DFT-PBEsol run on NiAgIn (Imma, orthorhombic) finished: bulk modulus K = 103 GPa
DFT (r2SCAN) run on Ni3In (P63/mmc, hexagonal), (11-20)-plane biaxial strain: +4.5% (remark: without LO-TO splitting) finished: highest-frequency Γ mode without LO–TO splitting = 264 cm-1
DFT (LDA) run on Hf2RuPd (P4/mmm, tetragonal) finished: V/N = 16.7 Å^3/atom
DFT-PBEsol run on ordered CuInS1.5Te0.5 (C2, monoclinic), [100]–[010] shear strain: +2.4% (remark: without LO-TO splitting) finished: highest-frequency Γ mode without LO–TO splitting = 303 cm-1
hybrid DFT (HSE06) run on Cs2PbZnF6 (Fm-3m, cubic), cell parameters taken from Rb2PbZnF6 finished: theoretical bandgap energy = 5.78 eV
rMGGAC run on MgCdHgTe3 (Imm2, orthorhombic) finished: electron effective mass m* = 0.17 m_e
PBEsol+SOC run on Mn2FePb (F-43m, cubic) (remark: not the ground state) finished: magnetic moment = 2.23 μB/atom
PET-MAD-S 1.6+D3(BJ) (machine-learned potential) run on BS (P-3m1) finished: κl,avg (300 K) = 138.7 W/mK, 300 K lattice thermal conductivity (LTC) transverse to the c axis = 201.3 W/mK, lattice thermal conductivity in the c direction at 300 K = 13.60 W/mK, direction-averaged lattice contribution to the thermal conductivity at 300 K with every element isotopically pure = 154.6 W/mK